LDA run on VSnS4 in P2/m, #10, two-dimensional (2D) nanosheet, 1L finished: work function = 6.12 eV
PBE run on PtGe2 in Pnnm, (010) surface, 15.7 Å film finished: work function = 4.52 eV
r2SCAN run on TaW3Ag(010) surface in Cm, #8, 9.1 Å thick film finished: work function = 4.79 eV
PBE+rVV10L run on TiSi2, (001) film, about 7 Å thick, with Ta for the outermost Si finished: work function = 4.74 eV
RPBE run on FeCoTe2, two-dimensional (2D) nanosheet, at an in-plane biaxial strain of +0.75% (remark: doubtful) finished: work function = 3.55 eV
PBE run on VAlO3(0001) surface in R-3, #148, 9.1 Å thick film finished: work function = 3.12 eV
WC run on ZrVSi2(100) surface in Pmn21, #31, 7.3 Å thick film finished: work function = 3.99 eV
PBEsol run on FeSi-type PtAl(001) surface, 7.4 Å thick film finished: work function = 4.54 eV
rev-vdW-DF2 run on MnTiS2Br2 in Pmm2, #25, two-dimensional (2D) nanosheet, layer count 2 (remark: doubtful) finished: work function = 5.96 eV
r²SCAN+D3(BJ) run on TaSn3Se8 in C2/m, #12, two-dimensional (2D) nanosheet, layer count 2 finished: work function = 5.57 eV
PBEsol run on HfMoSi(010) surface in Pnma, #62, 3.5 Å thick film finished: work function = 3.99 eV
rev-vdW-DF2 run on TaNb2N3(010) surface in Amm2, #38, 8.9 Å thick film finished: work function = 4.51 eV
PBEsol run on TaNbCN(11-20) surface in P3m1, #156, 7.5 Å thick film finished: work function = 4.24 eV
LDA run on L12 AlFe3 in Pm-3m, (111) surface, 10.4 Å film finished: work function = 4.91 eV
PBEsol run on barium disilicide(11-20) surface in P6/mmm, #191, 8.2 Å thick film finished: work function = 3.19 eV
LDA run on Cr2SbTe(11-20) surface in P-6m2, #187, 4.0 Å thick film finished: work function = 4.76 eV
PBEsol run on Ta2NbC3(001) surface in I4/mmm, #139, 6.7 Å thick film finished: work function = 3.58 eV
PBE+D3(BJ) run on ZrSnSSe3 in Cm, #8, two-dimensional (2D) nanosheet, 1L finished: work function = 5.85 eV
PBE+D3(BJ) run on MgIn2Sb(010) surface in Cm, #8, 10.3 Å thick film finished: work function = 4.08 eV
r2SCAN run on PdTaNbSe6 in Cm, #8, two-dimensional (2D) nanosheet, 1L finished: work function = 5.26 eV
PBE run on nickel subsulfide(10-11) surface in R32, #155, 4.1 Å thick film finished: work function = 4.66 eV
WC run on zinc-blende FeN in F-43m, (110) surface, 10.5 Å film finished: work function = 5.05 eV
PBE run on CoNiSi2(010) surface in Pmc21, #26, 17.5 Å thick film finished: work function = 4.18 eV
PBEsol run on Sb4SeTe5 in Cm, (010) surface, 6.3 Å film finished: work function = 4.40 eV